First-principles data

Crystal, Space group, System, Functional, Remark, Computed band gap Eg [eV]
TaS2, "P-6m2, No. 187", -, OFR2, -, 0.00
LiLuNiPb, "F-43m, No. 216", +1% (001) biaxial strain, PBE0-1/3, "doubtful: the k-points may have missed a band edge, or a crossing of bands", 1.00
B2NAs, "Cm, No. 8", -, HSE06, -, 0.00
Zn2HgTe3, "P1, No. 1", -1.2% strain applied along the [001] axis, r²SCAN, -, 0.55
InBiTe, Pnma, -, HSE06, -, 0.69
Cd4ZnSTe4, "Cm, No. 8", -, vdW-DF, -, 0.43
Mg3Cd2HgTe6, "Cm, No. 8", +3% strain applied along the [100] axis, HSE06, -, 1.72
C9H7N3OTe, "P-1, No. 2", -, LC-ωPBE, -, 8.22